1. Si(111) with a monolayer of H (one on each outermost Si atom), etch step (*Si)GeHCl2 + H2O(g) → *SiH + GeHCl2(OH)(g) (H2O breaking the last Ge-Si back bond), periodic slab with a lateral area of 1.15 nm²: r2SCAN+rVV10 outward dipole moment of the cell at the TS relative to the unreacted surface 0.39 e Å, charge q on the reacting Si at the TS geometry by Hirshfeld partitioning -0.08 e, charge q on the reacting Ge at the TS geometry by Hirshfeld partitioning 0.42 e, charge q on the reacting O at the TS geometry by Hirshfeld partitioning -0.16 e, charge q on the reacting H at the TS geometry by Hirshfeld partitioning 0.07 e, outward dipole difference per cell, μ_final − μ_initial, between the surfaces after and before the step, with any gaseous product desorbed 0.31 e Å